We ran r²SCAN on r²SCAN+rVV10 geometries on a surface O atom (bonded to Ir, and to P of the adsorbate; 0.9 Å above the adsorbate-free surface's top heavy atom) beside reacted PCl3 (split into Cl2P (on Ir and O) and Cl (on Ir)) on (2×2) phase of fcc-site O on Ir(111) at 1/4 ML coverage (surface coverage 0.98 nm⁻²) (remark: other products may be lower) and found that its Bader charge of O (ground state) is -1.30 e and its Bader charge of O (with the core hole, counting its charge) is -0.83 e.
We ran r²SCAN on r²SCAN+rVV10 geometries on a surface O atom (bonded to 2 Al, and to Mo of the adsorbate; 0.4 Å above the adsorbate-free surface's top heavy atom) beside reacted MoF6 (split into F4Mo (on Al and O) and 2 × F (on Al)) on pristine α-Al2O3(0001) (surface coverage 0.73 nm⁻²) (remark: other products may be lower; less sure, as electrons probably drifted into a level that the hole pulls down) and found that its Bader charge of O (with the core hole, counting its charge) is -0.79 e.
When the N_O–V_O pair in InGaZnO4 [P2/m] (Ga and Zn ordered in rows, charge -1, on the O site with 2 Ga at 1.88 to 2.15 Å and 2 Zn at 1.97 Å and the O site with 2 Ga at 1.90 Å and 2 Zn at 1.99 to 2.34 Å, atom: O with 2 Ga at 1.85 to 2.29 Å and 2 Zn at 1.93 to 2.03 Å, 2.8 Å from the defect) is calculated with r²SCAN, the Bader charge of O (ground state) is -1.32 e and the change in the Bader charge of O (from the perfect crystal) is -0.02 e.
We ran r²SCAN on r²SCAN+rVV10 geometries on an O atom (bonded to C, and to Hf of the surface; O-C 1.17 Å, O-surface Hf 2.48 Å; one of 2 alike) of intact adsorbed Mo(CO)6 on clean m-HfO2(-111) (surface coverage 0.76 nm⁻²) and found that its Bader charge of O (ground state) is -1.24 e, its Bader charge of O (with the core hole, counting its charge) is -0.76 e, its adsorbate's gain of Bader electrons with the core hole (which overstates the charge transfer) is 0.15 and its range of the initial-state O 1s shifts over the like atoms (highest less lowest) is 0.11 eV.
We ran r²SCAN on r²SCAN+rVV10 geometries on a surface O atom (bonded to Si, and to N of the adsorbate; 0.1 Å below the adsorbate-free surface's top heavy atom) beside reacted NH (turned into NH2 (with H from the slab, on O)) on (101) face of alpha-cristobalite SiO2 carrying 4.9 hydroxyls per square nanometre as single silanols (surface coverage 0.61 nm⁻²) (remark: other products may be lower) and found that its Bader charge of O (ground state) is -1.03 e and its Bader charge of O (with the core hole, counting its charge) is -0.57 e.
We ran r²SCAN on Al_Ge in α-quartz GeO2 (defect charge of -1) and found that its Bader charge of O (mean over 2 atoms 1.7 Å from the defect's centre) is -1.40 e, its Bader charge of O (mean over 2 atoms 1.8 Å from the defect's centre) is -1.40 e, its Bader charge of Ge (mean over 4 atoms 3.1 Å from the defect's centre) is 2.50 e, its Bader charge of O (mean over 4 atoms 3.4 Å from the defect's centre) is -1.26 e, its Bader charge of O (mean over 2 atoms 3.7 Å from the defect's centre) is -1.26 e and its Bader charge of O (one atom 4.1 Å from the defect's centre) is -1.27 e.
We ran r²SCAN on V_O in rhombohedral perovskite LaAlO3 (charge +2, atom: O with 2 Al at 1.77 to 1.89 Å and 4 La at 2.58 to 2.87 Å, 3.8 Å from the defect) and found that its Bader charge of O (ground state) is -1.58 e and its change in the Bader charge of O (from the perfect crystal) is -0.03 e.
When the C_N–P_Si pair in sinoite (Si2N2O) (defect charge of 0) is calculated with r²SCAN, the Bader charge of O (one atom 2.1 Å from the defect's centre) is -1.61 e, the Bader charge of N (mean over 2 atoms 2.1 Å from the defect's centre) is -2.24 e, the Bader charge of Si (mean over 2 atoms 2.3 Å from the defect's centre) is 3.07 e, the Bader charge of N (one atom 3.0 Å from the defect's centre) is -2.31 e, the Bader charge of Si (one atom 3.0 Å from the defect's centre) is 3.12 e and the Bader charge of O (one atom 3.1 Å from the defect's centre) is -1.64 e.